Calculated properties

[GGA-PBE] PdZnAl4 [I422], +2.4% biaxial strain in the (100) plane, other dimensions held: average DOS within approximately ±0.2 eV of the Fermi level = 0.382 states/eV per atom, strain energy per atom = 11.44 meV per atom, direction-averaged in-plane stress σip (positive for tension) = 4.484 GPa
[LDA] tantalum disilicide [I4/mmm], at the lattice parameters of ZrSi2: average DOS within approximately ±0.2 eV of the Fermi level = 0.301 states/eV per atom, ⟨vF⟩ = 6.815 10⁵ m/s
[LDA] WMo2 [Fmmm]: average DOS within approximately ±0.2 eV of the Fermi level = 0.558 states/eV per atom, ⟨vF⟩ = 7.557 10⁵ m/s
[LDA] Al4NiCo2Ir [P4/mmm]: average DOS within approximately ±0.2 eV of the Fermi level = 0.575 states/eV per atom, spin polarization around the Fermi energy = 4.92 %, largest local spin magnetic moment μ_spin = 0.104 Bohr magnetons
[GGA-PBEsol] InCu [P-6m2]: average DOS within approximately ±0.2 eV of the Fermi level = 0.299 states/eV per atom
[r²SCAN] Cs2AuInI6 [P4/mmm]: average DOS within approximately ±0.2 eV of the Fermi level = 0.103 states/eV per atom
[GGA-PBEsol] Al5CuNi3Rh [P4mm]: average DOS within approximately ±0.2 eV of the Fermi level = 0.358 states/eV per atom
[LDA] NiPdPtRu [Pmmm]: average DOS within approximately ±0.2 eV of the Fermi level = 1.452 states/eV per atom, ⟨vF⟩ = 3.116 10⁵ m/s